DFT results

We ran r2SCAN+rVV10 on the reaction O-H* + SiMe3(NMe2) → O-SiMe3* + HNMe2 (first ligand exchange) on hydroxylated α-Al2O3(0001), with 5.1 terminal OH and 5.1 bridging OH per nm² (A = 1.37 nm² per surface cell) (remark: not checked against measurements) and found that its adsorption energy before reaction (negative if bound) is -0.70 eV, its reaction energy (from the separated reactants to the separated products) is -0.99 eV, its reaction energy (from the separated reactants to the adsorbed products, before desorption) is -1.33 eV and its desorption energy of the gaseous product is 0.34 eV. We ran HSE06 hybrid DFT on amorphous In-Ga-Zn oxide (In:Ga:Zn = 2:1:1) (remark: a learned potential made the glass) and found that its share of the highest filled state on In is 3 %, its share of the highest filled state on Ga is 1 %, its share of the highest filled state on Zn is 9 % and its share of the highest filled state on O is 88 %. We ran r2SCAN + transition-state theory with r2SCAN vibrations on a native aluminum interstitial (Al_i) in CaAl2 in Fd-3m, #227 (remark: this method missed its lab check on diffusion in compounds) and found that its log10 of the defect's own diffusion coefficient in cm²/s at 300 °C is -4.0. We ran r2SCAN+rVV10 on the reaction CH3* + H* → CH4(g) (recombinative desorption) at two bonded surface atoms (Si-CH3 and Si-H) on otherwise hydrogen-terminated Si(110) surface (A = 1.25 nm² per surface cell) (remark: not checked against measurements) and found that its reaction energy (to the separated products) is 1.96 eV, its reaction energy (to the adsorbed products, before desorption) is 1.80 eV and its desorption energy of the gaseous product is 0.16 eV. We ran binary-encounter-Bethe (BEB) theory on Hartree-Fock orbitals with an ωB97M-V threshold on gaseous ZrMeCl3 (name: trichloro(methyl)zirconium) (remark: not checked against measurements; Hartree-Fock's electronic state may differ from DFT's) and found that its total electron-impact ionization cross section at 12 eV is 0.160 Å², its total electron-impact ionization cross section at 15 eV is 1.48 Å², its total electron-impact ionization cross section at 20 eV is 5.48 Å², its total electron-impact ionization cross section at 30 eV is 10.6 Å², its total electron-impact ionization cross section at 50 eV is 14.7 Å² and its total electron-impact ionization cross section at 70 eV is 15.5 Å². When diffusion of interstitial carbon in β-Si3N4 in P6_3/m, #176 (path: the lowest for long-range travel along one line, charge -2) is calculated with DFT (PBEsol) (remark: not checked against measurements), the migration barrier is 1.69 eV, the migration volume (positive if pressure raises the barrier) is -1.6 Å³, the slope of the migration barrier with tensile biaxial strain in the (001) plane is 47 meV/%, the slope of the migration barrier with tensile strain under uniaxial stress along [100] (minimum over orientations) is -166 meV/% and the slope of the migration barrier with tensile strain under uniaxial stress along [100] (maximum over orientations) is 141 meV/%. When a shorted metal-ferroelectric-metal structure of Pca2_1 ZrO2(001) with Mo(110) as top and bottom electrodes (4 cation planes thick, bcc Mo strained to fit the film, abrupt single-domain model, polarization counted from cubic fluorite, polarity named as it started, planes counted from the interface that the polarization points away from) is calculated with r2SCAN+rVV10 (remark: not checked against measurements; the film didn't stay uniform, so its phase and any polarization are only the starting ones), the mean cation Bader charge in cation plane 1 is 2.44 e, the mean cation Bader charge in cation plane 2 is 2.68 e, the mean cation Bader charge in cation plane 3 is 2.67 e and the mean cation Bader charge in cation plane 4 is 2.29 e. When N diffusion in bulk bcc Mo is calculated with RPBE (remark: the same calculation in r2SCAN missed its lab check), the migration barrier of the interstitial N is 0.68 eV.